Computed values

Compound  Space group  Theory  ΔE_RPA (this structure minus the other) [meV per atom]
scandium monoxide  Pmmn, #59  the RPA on two polymorphs (on r²SCAN's orbitals)  -46